RPBE predicts that a single Mo adatom on Cu(100) with Au in a quarter of its top layer (remark: the same calculation in r2SCAN+rVV10 missed its lab check on metal adatoms; the adatom is metastable, as it's lower once it enters or rearranges the surface; the added element's arrangement is assumed) has an adatom binding energy relative to the free atom (negative = bound) of -2.127 eV.
r2SCAN predicts that H impurity at the (11-24) symmetric tilt boundary with [1-100] tilt axis in hexagonal close-packed Ru (lowest-energy site, one solute atom per 0.65 nm²) has a minimum H-Ru distance from the solute of 1.89 Å, a Q_Bader(H solute) of -0.20 e and a Voronoi cell volume of the H solute of 9.5 Å3.
optB88-vdW//rev-vdW-DF2 gives the decomposition of surface-bound SiH₃SiH₂SiH₂ to surface-bound SiH₃SiH₂ and SiH₂ on silicon-terminated tetragonal WSi₂(112) (remark: not checked against measurements) a reaction energy with each species adsorbed separately of -0.48 eV.
RPBE on r²SCAN+rVV10 geometries gives one Ti atom on free-standing monolayer graphene with a single C vacancy at 6% biaxial stretching (remark: the same calculation in r2SCAN+rVV10 missed its lab check) an E_sheet + E_free atom − E_sheet+atom at the most stable site of 8.75 eV, a relative energy of the permeation transition state (reference: isolated atom) of -6.70 eV, an energy of the most strongly bound site measured from the adatom state on the pristine sheet of -6.87 eV and an energy relative to an adatom on the pristine sheet at the transition state for passing through of -4.82 eV.
ωB97M-V//ωB97X-D3(BJ) gives the gas-phase dissociation IrH(CO)4⁺ → Ir(CO)4 + H⁺ (remark: not checked against measurements) a dissociation energy (T = 0 K) of 8.58 eV.
HSE06 on r²SCAN geometries predicts that an O atom (bonded to 2 In and 1 Zn; 3.57 Å from the defect) at interstitial H (charge +1; as a hydroxyl; nearest metals Zn at 2.4 Å, Zn at 2.5 Å, In at 2.8 Å, Ga at 3.0 Å and In at 3.1 Å) in amorphous In-Ga-Zn oxide (In:Ga:Zn = 2:1:2) (remark: such values missed their lab check; a learned potential made the glass) has a ¹⁷O NMR quadrupolar coupling parameter C_Q of -6.20 MHz.
rev-vdW-DF2//r²SCAN+rVV10 predicts that the reaction [C2H3O2]* + HfCl4 → Cl* + [C2H3O2]HfCl3* at a full inhibitor layer of acetic acid (bound by AcOH + OH* → C2H3O2* + H2O; 3.8 per nm²), less one molecule per cell, on disordered RuO₂/Ru(0001) with 3.8 OH nm⁻², a stand-in for ruthenium's native oxide (surface cell area 1.57 nm²) (remark: not checked against measurements; its electronic state is in doubt; one patch of a glass that a learned potential made; the reference layer relaxed to a lower form) has a transition-state energy relative to the separated reactants of -0.89 eV, an activation energy Ea referenced to the adsorbed state of 0.55 eV and a reaction energy before product desorption, relative to the separated reactants of -1.30 eV.
transition-state theory on rev-vdW-DF2//r²SCAN+rVV10 predicts that the reaction O-H* + Ru(chd)(CO)3 → O-Ru(CO)3(chd·H)* (Ru(chd)(CO)3 = tricarbonyl(1,3-cyclohexadiene)ruthenium) at a full inhibitor layer of trimethoxy(propyl)silane (bound by Si(nPr)(OMe)3 + H* → SiC5H13O2* + CH4O; 2.8 per nm²) on amorphous SiO₂ surface bearing 4.1 OH groups per nm² (A = 1.45 nm², P = 10 Pa) (remark: not checked against measurements; from a constrained structure, not a true saddle; one patch of a glass that a learned potential made; the slab has a lower form; with estimated vibrations) has a log10[k(250 °C)/s⁻¹] for the adsorbed precursor state reacting of -45.2.
PBEsol on r²SCAN geometries gives B-site Co in ZrB₂ (space group P6/mmm) (chemical-potential range limited by precipitation of the pure elements or by vacancies forming spontaneously, without other compounds as competing phases) (remark: not checked against measurements; may not be converged with the cell's size) a Co impurity formation energy in the Zr-rich limit, referenced to bulk Co of 1.25 eV and a Co impurity formation energy in the B-rich limit, referenced to bulk Co of 2.87 eV.
ωB97M(2)//PBE0-D3(BJ) predicts that the gas-phase reaction Sc(NMe2)3 + H2O → Sc(NMe2)2(OH) + HNMe2 (remark: not checked against measurements; a structure keeps a stray imaginary mode) has a reaction enthalpy at 298 K of -75.0 kJ/mol.
r²SCAN ΔSCF on r²SCAN+rVV10 geometries predicts that a Cl atom (in Cl4Mo; bonded to Mo; one of 2 alike) of the adsorbed product of the step MoCl5 → MoCl4* + Cl* on bare (0001) surface of α-Al₂O₃ (areal coverage of 0.73 per square nanometer) (remark: its lab check passed, but had no case like this; the product may have lower forms) has a Cl 2p3/2 core-level binding energy (CLBE, from the surface's pre-adsorption vacuum level, aligned to one measured peak) of 203.19 eV.
DLPNO-CCSD(T)/CBS//B3LYP-D4 plus ωB97M-V/SMD solvation predicts that the aqueous reaction Si(OCH3)3(CH=CH2) + H2O → Si(OH)(OCH3)2(CH=CH2) + CH3OH (undissociated molecules at 1 mol/L in pure water, no explicit solvent) (remark: checked against only a few measurements) has a reaction Gibbs energy ΔrG at 25 °C of -7.7 kJ/mol.
scalar-relativistic LDA predicts that a neutral B atom interacting with a neutral F atom in vacuum (lowest electronic state found, relative to the separated-atom limit) (remark: not checked against measurements) has a two-body interaction energy at 0.6 Å separation of 67.06 eV, a two-body interaction energy at 0.7 Å separation of 29.47 eV, a two-body interaction energy at 0.8 Å separation of 9.553 eV, a two-body interaction energy at 0.9 Å separation of -0.762 eV, a two-body interaction energy at 1 Å separation of -5.882 eV and a two-body interaction energy at 1.1 Å separation of -8.202 eV.
RPBE ΔSCF on r²SCAN+rVV10 geometries gives an F atom (bonded to Ti of the surface) of the adsorbed product of the step MoF6 → MoF5* + F* on bare TiN(100) (coverage 0.86 per nm²) (remark: not checked against measurements; the program warned about the relaxation's electronic state; may be in another magnetic state; the product may have lower forms) a F 1s CLS vs. Mo-bonded F in gas-phase MoF₆ (WF of the adsorbate-free surface added) of -6.79 eV.
HSE06 on r²SCAN geometries gives an O atom (bonded to 2 In and 2 Ga; to 2 In and 1 Ga without the defect; 2.67 Å from the defect) at interstitial H (charge -1; as a hydroxyl; nearest metals Ga at 2.4 Å, In at 2.6 Å, Zn at 2.7 Å, In at 2.7 Å and In at 2.9 Å) in amorphous mixed oxide of indium, gallium and zinc in the atomic proportions 3:1:2 (remark: such values missed their lab check; a learned potential made the glass; metals trap two of the electrons, and in HSE06 such forms are almost never as stable as charge +1; includes a lasting rearrangement of the glass; the sign means little, as η is near 1) a ¹⁷O NMR quadrupolar coupling parameter C_Q of 3.29 MHz.
rev-vdW-DF2 gives the CH₃ adsorbate layer on the mixed Mo–Si termination of tetragonal MoSi₂(110) (supercell area of 1.25 nm²) (remark: the surface itself rearranges) an eΦ at an adsorbate coverage of 8.8 per nm² of 4.20 eV, an average Bader charge per adsorbate at a coverage of 8.8 nm⁻² of -0.56 e, an eΦ at an adsorbate coverage of 9.6 per nm² of 4.25 eV, an average Bader charge per adsorbate at a coverage of 9.6 nm⁻² of -0.55 e, an eΦ at an adsorbate coverage of 10.4 per nm² of 4.12 eV and an average Bader charge per adsorbate at a coverage of 10.4 nm⁻² of -0.50 e.
rev-vdW-DF2 predicts that CoCp(CO)2 adsorbed on Al/Co-terminated CoAl(110) (remark: this method missed its lab check; the program warned about an electronic state) has an adsorbate binding energy (negative = attractive) of -2.89 eV and an E_form using solid Co and CH₄, H₂O and H₂ gases as references of 6.86 eV.
LAK on r²SCAN geometries predicts that an O atom (bonded to 2 In and 1 Ga; 2.92 Å from the defect) at interstitial H (charge -1; as H on metal; nearest metals Ga at 1.6 Å, Ga at 2.4 Å, Ga at 2.7 Å, Ga at 2.8 Å and Zn at 3.4 Å) in amorphous mixed oxide of indium, gallium and zinc in the atomic proportions 1:2:1 (remark: such values missed their lab check; a learned potential made the glass; usually not the lowest form at this charge) has a ¹⁷O NMR quadrupolar coupling parameter C_Q of 5.67 MHz.
HISS gives V_O near the a-SiO₂/a-InGaZnO₄ interface, model 2 (1.7 Å deep in a-SiO₂ from interface 1, bonded to 2 Si, for EF at the valence band edge of a-InGaZnO₄ and O₂ molecules as the reservoir) (remark: one site in one model; includes a wider rearrangement of the stack; not converged with the cell's size; not checked against measurements) a defect formation energy in charge state +2 of 0.49 eV.
HSE06 on r²SCAN geometries predicts that a Ga atom (bonded to 5 O; to 4 O without the defect; 2.64 Å from the defect) at interstitial H (charge -1; as a hydroxyl; nearest metals Ga at 2.5 Å, In at 2.6 Å, Ga at 2.6 Å, In at 2.8 Å and Ga at 2.9 Å) in amorphous indium gallium oxide with an atomic In:Ga ratio of 1:2 (remark: such values missed their lab check; a learned potential made the glass; metals trap two of the electrons, and in HSE06 such forms are almost never as stable as charge +1; includes a lasting rearrangement of the glass; the sign means little, as η is near 1) has a ⁷¹Ga quadrupole coupling C_Q (eQV_zz/h) of -26.6 MHz.
r2SCAN gives a Ga atom (bonded to 4 O; 3.63 Å from the defect) at interstitial H (charge -1; as H on metal; nearest metals Ga at 1.6 Å, Zn at 3.1 Å, Zn at 3.2 Å, Ga at 3.2 Å and Zn at 3.3 Å) in amorphous InGaZnO4 of low density (5.24 g/cm³) (remark: not checked against measurements; a learned potential made the glass; usually not the lowest form at this charge; without the cell's charged background, about 0.2 eV higher per unit of positive charge; with the core hole its sign may differ) a ΔEB(Ga 1s, initial state) with respect to the pristine-film Ga average of 0.14 eV and a ΔEB(Ga 1s, initial state) with respect to the same site in the defect-free cell of -0.05 eV.
r²SCAN+rVV10 predicts that the reaction C6H11* + H2 → C6H12 + H* at a full inhibitor layer of 3-hexyne (bound by hexyne + H* → C6H11*; 3.0 per nm²) on hydroxylated m-ZrO₂(-111) with 4.5 bridging OH/nm² (surface cell area 1.33 nm²) (remark: this method missed its lab check on layers' densities and losses; the adsorbed and transition states count from slightly different forms of the surface; the reference surface relaxed to a lower form) has an activation energy Ea referenced to the adsorbed state of 2.75 eV.
transition-state theory on r²SCAN+rVV10 predicts that the reaction Ru(EtCp)2 → C14H17Ru* + H* (by C-H scission, and then H2O leaves to the gas; Ru(EtCp)2 = bis(ethylcyclopentadienyl)ruthenium) at a full inhibitor layer of aniline (bound by aniline + OH* → C6H6N* + H2O; 4.2 per nm²), less one molecule per cell, on Cu₂O(100) model of the Cu native oxide, with 5.6 bridging OH sites per nm² (A = 1.43 nm², P = 10 Pa) (remark: not checked against measurements; with estimated vibrations) has an Arrhenius desorption energy E_des of the gaseous product, T = 250 °C of 0.93 eV, a log10 of the pre-exponential of the product desorption step in s⁻¹ at 250 °C of 16.5 and a 250 °C desorption rate constant of the gaseous product, as log10(k/s⁻¹) of 7.5.
r²SCAN-D4//ωB97X-D3(BJ) gives the gas-phase reaction e + Si(SiH₃)Cl₂ → Si(SiH₃)Cl + Cl⁺ + 2e (remark: not checked against measurements) a thermochemical reaction threshold ΔE(0 K) of 16.90 eV.
r2SCAN predicts that the 102 O atoms in amorphous mixed oxide of indium, gallium and zinc in the atomic proportions 3:2:1 (defect-free, melt-quenched sample 2) (remark: not checked against measurements; a learned potential made the glass) has a mean initial-state O 1s core-level shift (CLS) of the 4 sites with 2 Ga and 1 Zn nearest neighbours, relative to the mean binding energy of all O sites of -0.17 eV, a mean initial-state O 1s core-level shift (CLS) of the 17 sites with 2 In and 1 Ga nearest neighbours, relative to the mean binding energy of all O sites of -0.14 eV, a mean initial-state O 1s core-level shift (CLS) of the 3 sites with 2 In and 2 Ga nearest neighbours, relative to the mean binding energy of all O sites of 0.03 eV, a mean initial-state O 1s BE shift from the all-site mean for the 14 sites with 2 In, 1 Ga and 1 Zn nearest neighbours of 0.11 eV, a mean initial-state O 1s core-level shift (CLS) of the 5 sites with 2 In and 1 Zn nearest neighbours, relative to the mean binding energy of all O sites of -0.12 eV and an average initial-state chemical shift in O 1s binding energy for the 4 sites that are 3-fold coordinated by indium, referenced to the mean over all oxygen sites of -0.27 eV.
rev-vdW-DF2 predicts that the reaction CCHCHCO* + O* → CCCHCO* + OH* on the Mo(110) surface (remark: not checked against measurements) has a reaction energy with each species adsorbed separately of 1.18 eV.
B2GP-PLYP-D3(BJ)//ωB97X-D3(BJ) gives the gas-phase dissociative electron attachment e⁻ + Hf(NMe2)2(OEt) → Hf(NMe2)2 + OEt⁻ (remark: not checked against measurements) a thermochemical reaction threshold ΔE(0 K) of 3.39 eV.
PW6B95-D3(BJ)//ωB97X-D3(BJ) predicts that the gas-phase silylation reaction SiHCl₃ + SiH₄ → SiH₃SiCl₃ + H₂ (remark: not checked against measurements) has an enthalpy of activation at 298 K (singlet pathway, from separated reactants) of 276.8 kJ/mol.
HSE06 gives a Si vacancy near the interface of SiO2 on 4H-SiC(11-20) (in 4H-SiC, 2.2 Å from interface 2, site coordinated by 4 C) (remark: one site in one model; shallow levels aren't counted; the defect moves or rebonds away from this site; includes a wider rearrangement of the stack) a thermodynamically stable charge state with EF at the 4H-SiC valence band maximum of 2 e and a lowest-formation-energy charge state at the 4H-SiC conduction band minimum of -1 e.
HSE06 predicts that BaCu8As4 (space group I4/m) (r2SCAN structure) has a ρ₀λ product along a (constant mean free path approximation) of 40.8 ×10⁻¹⁶ Ω m², a ρ₀λ product along c (constant mean free path approximation) of 12.7 ×10⁻¹⁶ Ω m² and a resistivity × mean free path (constant MFP, based on direction-averaged conductivity) of 23.5 ×10⁻¹⁶ Ω m².
r2SCAN gives a Zn atom (bonded to 4 O; 3.25 Å from the defect) at an O vacancy (charge +2; the missing O was bonded to 4 In; nearest metals In at 2.3 Å, In at 2.5 Å, In at 2.6 Å, In at 2.7 Å and Zn at 3.2 Å) in amorphous In-Zn oxide (In:Zn = 5:1) (remark: not checked against measurements; a learned potential made the glass; without the cell's charged background, about 0.2 eV higher per unit of positive charge; with the core hole its sign may differ) a ΔEB(Zn 1s, initial state) with respect to the pristine-film Zn average of 0.10 eV and a ΔEB(Zn 1s, initial state) with respect to the same site in the defect-free cell of -0.16 eV.
r2SCAN predicts that an O atom (bonded to 4 Ga; 3.07 Å from the defect) at interstitial H (charge +1; as a hydroxyl; nearest metals Ga at 2.5 Å, Ga at 2.6 Å, Ga at 2.9 Å, Ga at 3.0 Å and Ga at 3.3 Å) in Ga₂O₃ (amorphous) (remark: not checked against measurements; a learned potential made the glass; without the cell's charged background, about 0.2 eV higher per unit of positive charge; with the core hole its sign may differ) has a ΔEB(O 1s, initial state) with respect to the pristine-film O average of 0.31 eV and a ΔEB(O 1s, initial state) with respect to the same site in the defect-free cell of 0.45 eV.